Formula & Case & Functional & Remark & Result \\
\hline
antiparallel bilayer of H-WTe2 on ZrS2 in AbC AcA stacking & stacking order: bottom → top, anions: uppercase, in-plane lattices: strained to match & rev-vdW-DF2 & not checked against measurements; rough, as the gap is nearly or fully closed & potential step (top vacuum minus bottom vacuum) 550.0 mV; interlayer shear phonon frequency with the layers treated as rigid 19.3 cm⁻¹; rigid-layer breathing mode frequency 35.1 cm⁻¹ \\
ZrSSe/ZrS2 van der Waals bilayer in AbC BcA stacking, upper ZrSSe layer with S facing ZrS2, Se facing vacuum and Zr in between & stacking order: bottom → top, anions: uppercase, in-plane lattices: strained to match & rev-vdW-DF2 & not checked against measurements & potential step (top vacuum minus bottom vacuum) -22.3 mV; interlayer shear phonon frequency with the layers treated as rigid 11.0 cm⁻¹; rigid-layer breathing mode frequency 36.1 cm⁻¹ \\
bilayer GaS (parallel, AbbA BccB stacking) & biaxial strain ε = -2%, site order: bottom to top, uppercase = anion & HSE06-D3(BJ) on r2SCAN+rVV10 geometries & not checked against measurements & potential step (top vacuum minus bottom vacuum) -9.5 mV \\
antiparallel bilayer of GaSe-type InS on ZrSe2 in AbC CbbC stacking & stacking order: bottom → top, anions: uppercase, in-plane lattices: strained to match & optB86b-vdW & not checked against measurements & potential step (top vacuum minus bottom vacuum) 89.3 mV \\